Within DFT (r2SCAN), Mg₃Fe₂₀B₆ [Fm3̄m] is found to have a formation energy from the elements of -0.1 eV atom⁻¹.